## AlN [P63mc], ordered alloy with Zn on 1 of 8 Al sites, wurtzite structure, neutral Al7ZnN8 cell of symmetry P3m1, in shear on (10-10) along [-12-10], other stresses relaxed
r²SCAN results
change in volume when sheared to 21% strain: -2.0 %
change in volume when sheared to 23.3% strain: -2.7 %
change in volume when sheared to 24.5% strain: -3.1 %
change in volume when sheared to 26.2% strain: -3.7 %
change in volume when sheared to 28% strain: -4.7 %

## Si [No. 227], periodically ordered alloy containing 1 In_Si per 16 Si lattice sites, neutral Si15In cell of symmetry F-43m, in shear on (111) along [11-2], other stresses relaxed
r²SCAN results
change in volume when sheared to 42% strain: -6.9 %

## GaAs [No. 216], periodically ordered alloy containing 1 Y_Ga per 8 Ga lattice sites, neutral Ga7YAs8 cell of symmetry F-43m, in tension along [111], other stresses relaxed
r²SCAN results
volume strain εV in tension at ε = 1%: 0.5 %
volume strain εV in tension at ε = 2.5%: 1.2 %
volume strain εV in tension at ε = 5%: 2.4 %
volume strain εV in tension at ε = 7.5%: 3.8 %
volume strain εV in tension at ε = 10%: 5.4 %
volume strain εV in tension at ε = 12.5%: 7.0 %